Computed values

Task: estimate the DFT (r2SCAN) result for Ca4MnHgO6 [C2/m].
Answer: mean electron effective mass 0.56 m_e

Task: estimate the optB88-vdW result for Sc5PS4(001) [Immm] (thickness t = 9.1 Å).
Answer: density of states within about 0.2 eV of the Fermi level 0.708 states/eV per atom